amorphous SiO2 with 4.1×10¹⁴ OH/cm², reaction Ru(chd)(CO)3 → Ru(chd)(CO)2* + CO (Ru(chd)(CO)3 = tricarbonyl(1,3-cyclohexadiene)ruthenium) at a full inhibitor layer of acetic acid (bound by AcOH + OH* → C2H3O2* + H2O; 3.4 per nm²), less one molecule per cell,, 1.45 nm² supercell, gas pressure 10 Pa | transition-state theory on optB88-vdW//r2SCAN+rVV10 (remark: not checked against measurements; one patch of a glass that a learned potential made; the slab has a lower form; with estimated vibrations) | Arrhenius activation energy for reaction from the adsorbed state (250 °C): 1.45 eV | common logarithm of the forward reaction rate coefficient (per second, from the adsorbed state) at 250 °C: 0.3 | log10(k_rev/s⁻¹) at 250 °C: 11.7 | Arrhenius activation energy for desorption of the gaseous product at 250 °C: 0.16 eV | log10 k in s⁻¹ for the product desorption step at 250 °C: 11.9 | log10 of the reaction probability per impingement at T = 250 °C: -10.7
amorphous Si3N4 with 4.3 NH2 and 4.3 NH per nm², reaction N-H* + Zr(NMe2)4 → N-Zr(NMe2)3* + HNMe2 (Zr(NMe2)4 = tetrakis(dimethylamido)zirconium), 1.16 nm² cell, gas at 10 Pa | transition-state theory on r2SCAN+rVV10 (remark: this method missed its lab check on sticking probabilities; crowded by its periodic images; its edge-sharing tetrahedra may be unusually reactive; one patch of a glass that a learned potential made; the slab has a lower form) | Arrhenius activation energy for reaction from the adsorbed state (250 °C): 0.20 eV | log10 A (s⁻¹), reaction from the adsorbed state, 250 °C: 10.5 | common logarithm of the forward reaction rate coefficient (per second, from the adsorbed state) at 250 °C: 8.6 | log10 of the reaction probability per impingement at T = 250 °C: -1.6
bare Ru(0001), reaction C6H17N2Si* + H2O → SiMe2(NMe2)2 + OH* at a full inhibitor layer of bis(dimethylamino)dimethylsilane (bound by SiMe2(NMe2)2 → SiC6H17N2* + ½ H2; 1.9 per nm²), 1.57 nm² cell, gas at 10 Pa | transition-state theory on r2SCAN+rVV10 (remark: this method missed its lab check on layers' densities and losses; the reference surface relaxed to a lower form) | Arrhenius activation energy for reaction from the adsorbed state (250 °C): 0.69 eV | log10 A (s⁻¹), reaction from the adsorbed state, 250 °C: 11.5 | common logarithm of the forward reaction rate coefficient (per second, from the adsorbed state) at 250 °C: 4.9 | log10(k_rev/s⁻¹) at 250 °C: 7.0 | Arrhenius activation energy for desorption of the gaseous product at 250 °C: 0.92 eV | lg(A/s⁻¹), desorption of the gaseous product, T = 250 °C: 19.9
TiN(100) (clean surface), reaction MoCp2H2 → MoH2(C5H5)* + C5H5* (MoCp2H2 = bis(cyclopentadienyl)dihydridomolybdenum) at a full inhibitor layer of bis(dimethylamino)dimethylsilane (bound by SiMe2(NMe2)2 → SiC4H12N* + C2H6N*; 1.1 per nm²), less one molecule per cell,, 1.78 nm² supercell, gas pressure 10 Pa | transition-state theory on rev-vdW-DF2//r2SCAN+rVV10 (remark: not checked against measurements; a spectator ligand has slipped on or left its metal; an unconfirmed saddle; its electronic state is in doubt; with estimated vibrations) | Arrhenius activation energy for reaction from the adsorbed state (250 °C): 1.64 eV | common logarithm of the forward reaction rate coefficient (per second, from the adsorbed state) at 250 °C: -2.7 | log10(k_rev/s⁻¹) at 250 °C: -4.7 | log10 of the reaction probability per impingement at T = 250 °C: -3.9